Calculated properties

HSE06 predicts that Cu2ZnSnSe4 (I-42m) (remark: doubtful) has a computed widest gap near the Fermi level of 0.630 eV. In experiments on Cu2ZnSnSe4 (kesterite), the band gap is 1.0 eV (direct).